DFT results

With HSE06 ΔSCF on r²SCAN+rVV10 geometries, we obtain for an F atom (in CF; bonded to C) of reacted CF2 (split into CHFO (with OH from the slab, with no bond to the surface) and F (on Mg)) on hydroxylated MgO(111), with 13.1 bridging OH per nm² (coverage 1.09 per nm²) (remark: not checked against measurements; other products may be lower; less sure, as electrons probably drifted into a level that the hole pulls down) a core-level F 1s binding-energy shift (relative to F bonded to C in gaseous CF2) of -4.52 eV.
Calculations on the (Ge_{Ga} + F_{O}) complex in β-gallium oxide (space group C2/m, No. 12) (charge 0, on the O site with 3 Ga at 1.84 to 1.94 Å and the Ga site with 4 O at 1.84 to 1.87 Å, atom: F with 2 Ga at 1.84 to 1.93 Å and 1 O at 2.38 Å, part of the defect) with HSE06 ΔSCF on r²SCAN geometries (remark: such values missed their lab check, which had only other elements) yield a core-level F 1s binding-energy shift (relative to F on O's site at charge +1) of -1.35 eV.